First-principles data

Formula  Symmetry  System  Functional  Result
LiCaBN2  I-4m2  -  PBEsol  lowest optical phonon at the zone centre (negative if imaginary) 116.0 cm⁻¹; mean electronic relative permittivity 3.205; long-wavelength refractive index (mean over directions) 1.790; birefringence (extraordinary less ordinary index) 0.195
TbPtAs  F-43m  -  PBEsol  lowest optical phonon at the zone centre (negative if imaginary) 122.5 cm⁻¹
MoCo5  Cmmm  -  SevenNet-l3i5 (machine-learned potential)  lowest optical phonon at the zone centre (negative if imaginary) 110.8 cm⁻¹
C11H6ClO3P  P-1  at 4.5 GPa  PET-MAD-S 1.6+D3(BJ) (machine-learned potential)  lowest optical phonon at the zone centre (negative if imaginary) 70.89 cm⁻¹